Calculated properties

Formula; Space group; Case; Functional; Remark; Result
Bi2Cu2O2TeSe; P4mm; holes; HSE06+SOC; -; "thermoelectric power at 900 K and a carrier density of 1e+18 cm⁻³ -14 μV K⁻¹; thermoelectric power at 900 K and a carrier density of 1e+19 cm⁻³ 33 μV K⁻¹; thermoelectric power at 900 K and a carrier density of 1e+20 cm⁻³ 248 μV K⁻¹; thermoelectric power at 900 K and a carrier density of 1e+21 cm⁻³ 128 μV K⁻¹"
LiGe2N3; Cmc21; electrons; HSE06+SOC; -; "thermoelectric power at 900 K and a carrier density of 1e+18 cm⁻³ -490 μV K⁻¹; thermoelectric power at 900 K and a carrier density of 1e+19 cm⁻³ -294 μV K⁻¹; thermoelectric power at 900 K and a carrier density of 1e+20 cm⁻³ -123 μV K⁻¹"
C₁₂H₂₄CaCl₂N₆O₇; C2; CB electrons; r²SCAN+SOC; The electrons are so heavy that they may hop rather than move in bands, which the calculation assumes; "thermoelectric power at 900 K and a carrier density of 1e+18 cm⁻³ -794 μV K⁻¹; thermoelectric power at 900 K and a carrier density of 1e+19 cm⁻³ -596 μV K⁻¹; thermoelectric power at 900 K and a carrier density of 1e+20 cm⁻³ -397 μV K⁻¹; thermoelectric power at 900 K and a carrier density of 1e+21 cm⁻³ -194 μV K⁻¹"
Li₃PrBi₂; P3̄m1; CB electrons; HSE06 hybrid DFT; -; "thermoelectric power at 900 K and a carrier density of 1e+18 cm⁻³ -4 μV K⁻¹; thermoelectric power at 900 K and a carrier density of 1e+19 cm⁻³ -16 μV K⁻¹; thermoelectric power at 900 K and a carrier density of 1e+20 cm⁻³ -111 μV K⁻¹; thermoelectric power at 900 K and a carrier density of 1e+21 cm⁻³ -108 μV K⁻¹"
Cd2P3Cl; C2/c; electrons; r²SCAN+SOC; -; "thermoelectric power at 900 K and a carrier density of 1e+18 cm⁻³ -580 μV K⁻¹; thermoelectric power at 900 K and a carrier density of 1e+19 cm⁻³ -383 μV K⁻¹; thermoelectric power at 900 K and a carrier density of 1e+20 cm⁻³ -196 μV K⁻¹; thermoelectric power at 900 K and a carrier density of 1e+21 cm⁻³ -56 μV K⁻¹"
ZnSn₂O₅; Cmcm; mobile holes (h⁺); HSE06+SOC; -; "thermoelectric power at 900 K and a carrier density of 1e+18 cm⁻³ 782 μV K⁻¹; thermoelectric power at 900 K and a carrier density of 1e+19 cm⁻³ 584 μV K⁻¹; thermoelectric power at 900 K and a carrier density of 1e+20 cm⁻³ 385 μV K⁻¹; thermoelectric power at 900 K and a carrier density of 1e+21 cm⁻³ 185 μV K⁻¹"
ordered Ga₀.₂₅Al₀.₇₅P; P4̄3m; mobile holes (h⁺); HSE06+SOC; -; "thermoelectric power at 900 K and a carrier density of 1e+18 cm⁻³ 722 μV K⁻¹; thermoelectric power at 900 K and a carrier density of 1e+19 cm⁻³ 524 μV K⁻¹; thermoelectric power at 900 K and a carrier density of 1e+20 cm⁻³ 328 μV K⁻¹; thermoelectric power at 900 K and a carrier density of 1e+21 cm⁻³ 146 μV K⁻¹"
orthorhombic LaTaO₄; -; mobile holes (h⁺); r²SCAN+SOC; -; "thermoelectric power at 900 K and a carrier density of 1e+18 cm⁻³ 847 μV K⁻¹; thermoelectric power at 900 K and a carrier density of 1e+19 cm⁻³ 648 μV K⁻¹; thermoelectric power at 900 K and a carrier density of 1e+20 cm⁻³ 450 μV K⁻¹; thermoelectric power at 900 K and a carrier density of 1e+21 cm⁻³ 253 μV K⁻¹"
AgVTeO₆; P3̄1c; CB electrons; r²SCAN+SOC; The undoped crystal's own electrons and holes change the coefficient by 10 μV/K or more up to 10¹⁹ per cm³ at 300 K, up to 10²⁰ at 600 K and up to 10²⁰ at 900 K, and the second set's often at heavier doping and lower temperature too. Those values hang on the gap, and on giving electrons and holes the same relaxation time. r2SCAN usually makes a gap too narrow. HSE06 gives these bands a gap of 1.08 eV; "thermoelectric power at 900 K and a carrier density of 1e+18 cm⁻³ -57 μV K⁻¹; thermoelectric power at 900 K and a carrier density of 1e+19 cm⁻³ -61 μV K⁻¹; thermoelectric power at 900 K and a carrier density of 1e+20 cm⁻³ -89 μV K⁻¹; thermoelectric power at 900 K and a carrier density of 1e+21 cm⁻³ -98 μV K⁻¹"
gamma-Ba₄Ta₂O₉; P6₃/m; CB electrons; HSE06+SOC; -; "thermoelectric power at 900 K and a carrier density of 1e+18 cm⁻³ -728 μV K⁻¹; thermoelectric power at 900 K and a carrier density of 1e+19 cm⁻³ -529 μV K⁻¹; thermoelectric power at 900 K and a carrier density of 1e+20 cm⁻³ -332 μV K⁻¹; thermoelectric power at 900 K and a carrier density of 1e+21 cm⁻³ -144 μV K⁻¹"
CaPd₃O₄; Pm3̄n; mobile holes (h⁺); r²SCAN+SOC; The undoped crystal's own electrons and holes change the coefficient by 10 μV/K or more up to 10²⁰ per cm³ at 300 K, up to 10²¹ at 600 K and up to 10²¹ at 900 K, and the second set's often at heavier doping and lower temperature too. Those values, of which some even have their sign reversed, hang on the overlap, and on giving electrons and holes the same relaxation time. r2SCAN can close a real gap; "thermoelectric power at 900 K and a carrier density of 1e+18 cm⁻³ 26 μV K⁻¹; thermoelectric power at 900 K and a carrier density of 1e+19 cm⁻³ 27 μV K⁻¹; thermoelectric power at 900 K and a carrier density of 1e+20 cm⁻³ 34 μV K⁻¹; thermoelectric power at 900 K and a carrier density of 1e+21 cm⁻³ 84 μV K⁻¹"
Ba₃Sb₂O₆; P1̄; CB electrons; r²SCAN+SOC; -; "thermoelectric power at 900 K and a carrier density of 1e+18 cm⁻³ -745 μV K⁻¹; thermoelectric power at 900 K and a carrier density of 1e+19 cm⁻³ -546 μV K⁻¹; thermoelectric power at 900 K and a carrier density of 1e+20 cm⁻³ -348 μV K⁻¹; thermoelectric power at 900 K and a carrier density of 1e+21 cm⁻³ -155 μV K⁻¹"